DFT results

Q: What does HISS give for substitutional Zn on the Al site (Zn(Al)) (site 1 of 2) in TiCoAl (#194) (1 of 12 replaced) (remark: doubtful: the average over energy may be far from the value at the Fermi level itself, and can even change the other way)?
A: The DOS near E_F (about ±0.4 eV) is 0.183 states/eV per atom.

Q: What does r2SCAN give for substitutional P on the N site (P(N)) (next to 3 Hf and 3 Sc) in Sc5Hf3N8 (#166) (1 of 16 replaced)?
A: The DOS near E_F (about ±0.4 eV) is 0.193 states/eV per atom.

Task: estimate the r2SCAN result for Ta3Nb5Co8 (#8).
Answer: DOS near E_F (about ±0.4 eV) 0.650 states/eV per atom and E_mix (ref. TaCo and NbCo, both Cmcm) 0.563 meV per atom

Task: estimate the PBEsol result for Ti2IrCo2PtAl2 (#115).
Answer: DOS near E_F (about ±0.4 eV) 0.603 states/eV per atom, spin polarization near the Fermi level 17.80 % and maximum spin magnetic moment on a single atom 1.117 Bohr magnetons

Task: estimate the r2SCAN+rVV10 result for substitutional Ni on the Zn site (Ni(Zn)) in ZnC (#194) (dopant: Ni, 25%).
Answer: DOS near E_F (about ±0.4 eV) 0.294 states/eV per atom

Task: estimate the LDA result for CaYAgCu (#216).
Answer: DOS near E_F (about ±0.4 eV) 0.712 states/eV per atom

Q: What does OFR2 give for Au2Cu4MgZn (#21)?
A: The DOS near E_F (about ±0.4 eV) is 0.291 states/eV per atom.

Task: estimate the r2SCAN result for a two-dimensional crystal of GaAl3N3Sb (remark: doubtful).
Answer: DOS near E_F (about ±0.4 eV) 0.125 states/eV per atom

Q: What does vdW-DF2 give for Ti6RuCu5 (#99)?
A: The DOS near E_F (about ±0.4 eV) is 0.723 states/eV per atom.

Q: What does r2SCAN give for a neutral Ti vacancy (site 2 of 2) in Ti2IrO5 (C2/m) (48-atom cell)?
A: The DOS near E_F (about ±0.4 eV) is 0.275 states/eV per atom, the spin polarization near the Fermi level is 46.19 %, the net spin magnetisation per cell is 2 Bohr magnetons and the maximum spin magnetic moment on a single atom is 0.392 Bohr magnetons.

Task: estimate the optPBE-vdW result for LaB4C4 (P-6m2).
Answer: DOS near E_F (about ±0.4 eV) 0.347 states/eV per atom

Task: estimate the PBEsol result for Ag4MnCoAl2S8 (#5).
Answer: DOS near E_F (about ±0.4 eV) 0.464 states/eV per atom, spin polarization near the Fermi level 31.95 %, maximum spin magnetic moment on a single atom 3.387 Bohr magnetons and E_mix (ref. Ag2MnAlS4 and Ag2CoAlS4, both I-4) 2.417 meV per atom

Task: estimate the HSE06 result for Ba2Nb13AgO18 (#42).
Answer: DOS near E_F (about ±0.4 eV) 0.197 states/eV per atom

Q: What does HSE06 give for a neutral La vacancy in LaPt3Sn (P4mm) (30-atom cell)?
A: The DOS near E_F (about ±0.4 eV) is 0.332 states/eV per atom.

Task: estimate the r2SCAN+rVV10 result for Zr3B4 (#71).
Answer: DOS near E_F (about ±0.4 eV) 0.419 states/eV per atom

Task: estimate the HSE06 result for substitutional La on the Sr site (La(Sr)) in SrAgCu2Sb2 (#164) (1 of 4 replaced).
Answer: DOS near E_F (about ±0.4 eV) 0.340 states/eV per atom

Q: What does OFR2 give for substitutional Ir on the Rh site (Ir(Rh)) in NbRhCu4 (#216) (1 of 4 replaced)?
A: The DOS near E_F (about ±0.4 eV) is 0.396 states/eV per atom.

Q: What does PBEsol give for substitutional Pt on the Ir site (Pt(Ir)) in L12 TaIr3 (#221) (1 of 24 replaced)?
A: The DOS near E_F (about ±0.4 eV) is 0.380 states/eV per atom.

Q: What does r2SCAN give for Ir substituting for Mn in MnCo2Ge (Fm-3m) (1 in 8)?
A: The DOS near E_F (about ±0.4 eV) is 0.352 states/eV per atom, the spin polarization near the Fermi level is 38.01 %, the net spin magnetisation per cell is 41.92 Bohr magnetons and the maximum spin magnetic moment on a single atom is 3.373 Bohr magnetons.

Q: What does r2SCAN+rVV10 give for Sn2Ge3 (#5)?
A: The DOS near E_F (about ±0.4 eV) is 0.034 states/eV per atom.

Task: estimate the r2SCAN result for Ta6CN5 (#38).
Answer: DOS near E_F (about ±0.4 eV) 0.126 states/eV per atom and E_mix (ref. TaN and TaC, both P-62m) -53.68 meV per atom

Task: estimate the GAM result for RuPt2CuAl8 (#89) (remark: doubtful: the cells may differ in a second way, such as a distortion that only some of them made, so their differences needn't come from the stated change).
Answer: DOS near E_F (about ±0.4 eV) 0.429 states/eV per atom

Q: What does r2SCAN give for TiMnFePt (#216) (remark: doubtful)?
A: The DOS near E_F (about ±0.4 eV) is 0.449 states/eV per atom, the spin polarization near the Fermi level is 25.65 % and the maximum spin magnetic moment on a single atom is 3.623 Bohr magnetons.

Task: estimate the r2SCAN-L result for a neutral vacant Pt site (Va(Pt)) in WRu2Pt (#123) (32-atom host supercell).
Answer: DOS near E_F (about ±0.4 eV) 0.669 states/eV per atom